Compound, Space group, Method, Minimum optical phonon frequency ω_min at the Γ point (imaginary modes negative) [cm-1], Mean κ_lat (T = 300 K) [W/(m·K)], Directionally averaged lattice thermal conductivity at 300 K without isotope scattering [W/(m·K)]
Ba₂CN₂Cl₂, #12, r2SCAN, 66.90, 3.125, 3.144